{"compound": "the reaction CH3CH2OH* → CH2CH2OH* + H* on Ru(0001) precovered with 9.8 O per nm²", "system": "1.02 nm² cell", "method": "harmonic transition-state theory on rev-vdW-DF2", "remark": "this method missed its lab check on clean surfaces' barriers; any barrier to entering the layer is left out", "log10 of the reaction probability per collision from the gas (300 °C, if the layer doesn't block it)": -2.8}
{"compound": "HCOOH* → HCOO* + H* on Ir(211) precovered with 1.8 CH2CHCH2/nm²", "system": "1.09 nm² cell", "method": "harmonic transition-state theory on r2SCAN+rVV10//rev-vdW-DF2", "remark": "the same calculation in rev-vdW-DF2 missed its lab check on clean surfaces' barriers; the barrier may be too low, as DFT didn't follow the whole path; any barrier to entering the layer is left out", "log10 of the reaction probability per collision from the gas (300 °C, if the layer doesn't block it)": 0.0}